SevenNet-l3i5+D3(BJ) (machine-learned potential) predicts that substitutional bromine on the fluorine site (2-fold site) in NaAgTl$_2$F$_6$ (R3) (1-in-18 replacement) has a substitutional energy of 1.68 eV.
SevenNet-l3i5 (machine-learned potential) gives Cl substituting for O in Na2LaO6I (R-3) (1 in 18) a substitutional energy of 0.78 eV.